Task: estimate the transition-state theory on ωB97M-V//r2SCAN+rVV10 result for the reaction O-Si(OEt)3* + H2O → O-Si(OH)(OEt)2* + EtOH (co-reactant's ligand exchange; following O-H* + Si(OEt)4 → O-Si(OEt)3* + EtOH; the grafted Si is bonded to one O of the surface) on α-cristobalite SiO2(101) surface with a single-silanol density of 4.9 nm⁻² (1.63 nm² simulation cell) (remark: r2SCAN+rVV10 missed its lab check on barriers; a higher saddle may lie on the way).
Answer: log₁₀ of the rate of crossing the barrier from the gas, per free site, in s⁻¹, at p = 1 Torr and T = 100 °C -9.0, log₁₀ of the rate of crossing the barrier from the gas, per free site, in s⁻¹, at p = 1 Torr and T = 200 °C -7.0, log₁₀ of the rate of crossing the barrier from the gas, per free site, in s⁻¹, at p = 1 Torr and T = 300 °C -5.7, log₁₀ of the rate of crossing the barrier from the gas, per free site, in s⁻¹, at p = 1 Torr and T = 400 °C -4.8, log10 k_ads→TS (k in s⁻¹) at 100 °C -6.3 and log10 k_ads→TS (k in s⁻¹) at 200 °C -2.6

Q: What does transition-state theory on rev-vdW-DF2//r2SCAN+rVV10 give for the reaction GeH3SiH3(g) → GeH2SiH3* + H* (dissociative adsorption) at two bonded surface atoms (bare Ge and bare Ge) on otherwise H-covered Ge(110) (1.36 nm² cell) (remark: r2SCAN+rVV10 missed its lab check on barriers)?
A: The log₁₀ of the rate of crossing the barrier from the gas, per free site, in s⁻¹, at p = 1 Torr and T = 300 °C is -2.3, the log₁₀ of the rate of crossing the barrier from the gas, per free site, in s⁻¹, at p = 1 Torr and T = 400 °C is -1.7, the log₁₀ of the rate of crossing the barrier from the gas, per free site, in s⁻¹, at p = 1 Torr and T = 500 °C is -1.3, the log10 k_ads→TS (k in s⁻¹) at 300 °C is 5.8, the log10 k_ads→TS (k in s⁻¹) at 400 °C is 6.7 and the log10 k_ads→TS (k in s⁻¹) at 500 °C is 7.4.

Q: What does transition-state theory on HSE06-D3(BJ)//r2SCAN+rVV10 give for the reaction N-SiH2(NHtBu)* + N → N-SiH(NHtBu)* + NH (hydrogen abstraction by a radical; following N-H* + SiH2(NHtBu)2 → N-SiH2(NHtBu)* + tBuNH2; the grafted Si is bonded to one NH of the surface) on β-Si3N4(0001) with NH2 at 6.0 × 10¹⁴ cm⁻² and NH at 6.0 × 10¹⁴ cm⁻² (computational cell spanning 1.50 nm^2) (remark: not checked against measurements)?
A: The base-10 logarithm of the forward reaction rate (s⁻¹ per vacant site) for the gaseous reactant at 1 Torr and 100 °C is 1.4, the base-10 logarithm of the forward reaction rate (s⁻¹ per vacant site) for the gaseous reactant at 1 Torr and 200 °C is 2.2, the base-10 logarithm of the forward reaction rate (s⁻¹ per vacant site) for the gaseous reactant at 1 Torr and 300 °C is 2.7, the base-10 logarithm of the forward reaction rate (s⁻¹ per vacant site) for the gaseous reactant at 1 Torr and 400 °C is 3.1 and the log10 surface reaction rate constant (s⁻¹, from the adsorbed state, 100 °C) is 7.6.

Q: What does transition-state theory on rev-vdW-DF2//r2SCAN+rVV10 give for the reaction Si3H8(g) → Si2H5* + SiH3* (dissociative adsorption; Si2H5 goes to the Si adatom and SiH3 to the Si rest atom) at an adatom and the nearest rest atom (bare Si and bare Si) on Si(111)-(2×2) with adatoms, clean (computational cell spanning 1.54 nm^2) (remark: r2SCAN+rVV10 missed its lab check on barriers)?
A: The base-10 logarithm of the forward reaction rate (s⁻¹ per vacant site) for the gaseous reactant at 1 Torr and 400 °C is 0.8, the base-10 logarithm of the forward reaction rate (s⁻¹ per vacant site) for the gaseous reactant at 1 Torr and 600 °C is 0.9, the base-10 logarithm of the forward reaction rate (s⁻¹ per vacant site) for the gaseous reactant at 1 Torr and 800 °C is 0.9, the base-10 logarithm of the forward reaction rate (s⁻¹ per vacant site) for the gaseous reactant at 1 Torr and 1000 °C is 1.0, the log10 surface reaction rate constant (s⁻¹, from the adsorbed state, 400 °C) is 8.3 and the log10 surface reaction rate constant (s⁻¹, from the adsorbed state, 600 °C) is 9.1.